Computed values

Formula	Space group	System	Functional	Remark	p-orbital spin population in the atom's PAW sphere [electrons]
α-quartz SiO₂	P3₂21	Pb_Si, charge -1, spin 1/2, about C1 symmetry, nucleus: O with 1 Si at 1.57 Å and 1 Pb at 2.11 Å, 2.11 Å from the atom with the most spin	HSE06 hybrid DFT	-	0.048
cubic MgO	Fm-3m	B_Mg–F_O, charge +1, spin 1/2, about Cs symmetry, nucleus: O with 1 B at 1.51 Å and 5 Mg at 2.09 to 2.46 Å, 1.51 Å from the atom with the most spin	HSE06 hybrid DFT	-	0.017
tetragonal ZrSiO₄	I4₁/amd	N_O–N_O, charge +1, spin 1/2, about C1 symmetry, nucleus: N with 1 N at 1.36 Å, 1 Si at 1.77 Å and 2 Zr at 2.25 to 2.43 Å, part of the defect, 1.36 Å from the atom with the most spin	HSE06 hybrid DFT	a lower, rearranged state exists	0.151
wurtzite AlN	-	Hg_Al, charge 0, spin 1/2, about C3v symmetry, nucleus: N with 3 Al at 1.89 Å and 1 Hg at 2.27 Å, with the most spin	HSE06 hybrid DFT	-	0.366
baddeleyite-type HfO₂	-	Sc_Hf–Hᵢ, charge +1, spin 1/2, about C1 symmetry, nucleus: O with 3 Hf at 2.02 to 2.21 Å, 2.74 Å from the atom with the most spin	HSE06 hybrid DFT	-	0.049
A-La₂O₃	-	Y_La–Y_La, charge +1, spin 1/2, about Cs symmetry, nucleus: O with 1 O at 2.36 Å, 2 Y at 2.56 Å and 4 La at 2.64 to 3.08 Å, with the most spin	HSE06 hybrid DFT	-	0.508
monoclinic Ga₂O₃	-	Br_O, charge +2, spin 1/2, on the O site with 3 Ga at a mean 1.91 Å, about C1 symmetry, nucleus: O with 3 Ga at 1.85 to 1.92 Å, 2.82 Å from the atom with the most spin	HSE06 hybrid DFT	this charge is never the stable one	0.024
α-Al₂O₃	R-3c	Ga_Al–Y_Al, charge +1, spin 1/2, about C1 symmetry, nucleus: O with 3 Al at 1.87 to 2.00 Å, with the most spin	HSE06 hybrid DFT	-	0.574
monoclinic ZrO₂	P2₁/c	Ta_Zr–Oᵢ, charge 0, spin 1/2, about C1 symmetry, nucleus: O with 1 O at 2.03 Å and 3 Zr at 2.10 to 2.21 Å, 2.03 Å from the atom with the most spin	HSE06 hybrid DFT	this charge is never the stable one	0.351
β-Si3N4	P63/m	Si on N's site next to Ti on Si's site, charge +2, spin 3/2, on the N site with 3 Si at a mean 1.74 Å, about Cs symmetry, nucleus: N with 3 Si at 1.72 to 1.76 Å, 3.34 Å from the atom with the most spin, mean of 2 alike	HSE06 hybrid DFT	the ground state is unsure	0.020
wurtzite GaN	P6₃mc	Ir_Ga, charge 0, spin 1, about Cs symmetry, nucleus: N with 3 Ga at 1.91 to 1.96 Å and 1 Ir at 2.04 Å, 2.04 Å from the atom with the most spin, mean of 2 alike	HSE06 hybrid DFT	-	0.080
h-BN	P63/mmc	B on N's site next to N on B's site, at the measured lattice, charge +1, spin 1/2, about Cs symmetry, nucleus: N with 3 B at 1.41 to 1.46 Å, 2.92 Å from the atom with the most spin	HSE06 hybrid DFT	-	0.043
B4 ZnO	-	Mg_Zn–Sn_Zn, charge +1, spin 1/2, about Cs symmetry, nucleus: O with 1 Mg at 1.96 Å and 3 Zn at 1.97 to 2.02 Å, 3.18 Å from the atom with the most spin	HSE06 hybrid DFT	probably depends on the cell's size	0.005
4H-SiC	P6₃mc	Be_Si–Ti_Si, 4H polytype, charge 0, spin 1, on the hexagonal site of Si and the quasi-cubic site of Si, about Cs symmetry, nucleus: Be with 4 C at 1.79 to 2.05 Å, part of the defect, 2.04 Å from the atom with the most spin	HSE06 hybrid DFT	-	0.062
HfZrO4	Pc	Y on Hf's site next to interstitial H, polar orthorhombic phase, Hf and Zr in alternate (001) planes, charge -1, spin 1/2, about C1 symmetry, nucleus: O with 1 H at 1.02 Å, 1 Hf at 2.11 Å, 1 Zr at 2.24 Å and 1 Y at 2.38 Å, 3.44 Å from the atom with the most spin	HSE06 hybrid DFT	this charge is never the stable one	0.052
argutite (GeO₂)	-	As_Ge–Hᵢ, charge +1, spin 1/2, about C1 symmetry, nucleus: O with 2 Ge at 1.86 to 1.93 Å and 1 As at 1.91 Å, 1.91 Å from the atom with the most spin	HSE06 hybrid DFT	this charge is never the stable one	0.087